| Crystal | Case | Theory | Computed E_LUMO − E_HOMO of the thin slab before the step (surface states counted) [eV] | Slab HOMO energy vs. vacuum before reaction [eV] | E_LUMO of the slab vs. vacuum (before the step) [eV] | Computed transition-state bandgap of the thin slab with surface states included [eV] | Computed gap between the highest occupied and lowest unoccupied levels of the reacted thin slab (surface states included, any gaseous product removed) [eV] | Slab HOMO energy vs. vacuum after reaction (any gas-phase product removed) [eV] |
|---|---|---|---|---|---|---|---|---|
| low-cristobalite SiO2(101) carrying 4.9 single (Q³) SiOH groups per 100 Å² | reaction O-Ta(NMe2)4* + H2O + H2O → O-Ta(NMe2)3(OH)* + HNMe2 + H2O (co-reactant's ligand exchange; following O-H* + Ta(NMe2)5 → O-Ta(NMe2)4* + HNMe2; the grafted Ta is bonded to one O of the surface), lateral cell size 1.63 nm² | HSE06-D3(BJ)//r2SCAN+rVV10 | 4.72 | -5.68 | -0.96 | 4.05 | 4.59 | -5.74 |